Calculations on a vacuum-separated HfO$_{2}$ (101) slab containing 6 cation planes and constructed from the non-centrosymmetric orthorhombic structure (space group Pca2_1) (c-axis polarization, per 36 Å² cell: 1 extra OH⁻ on the positive side, 1 extra H⁺ on the negative side) with PBEsol on r²SCAN+rVV10 geometries (remark: not checked against measurements; the bare film is only metastable) yield a reaction energy relative to the bare film per pair of charges added to the surfaces, with uptake of H$_{2}$O (negative if favorable) of -3.175 eV.

With r²SCAN on r²SCAN+rVV10 geometries, we obtain for a freestanding Hf$_{0.5}$Zr$_{0.5}$O$_{2}$ membrane with (100) faces and 8 cation layers, derived from the tetragonal P42/nmc polymorph (indices based on a 3.6 × 3.6 × 5.2 Å unit cell, layered Hf/Zr ordering, 1 adsorbed H$_{2}$O per face, 37 Å² surface cell) (remark: the same calculation in r2SCAN+rVV10 missed its lab check; the bare film is only metastable; it may have no barrier to the lower form; only metastable) an adsorption energy per H$_{2}$O relative to the bare film (negative if favorable) of -2.171 eV.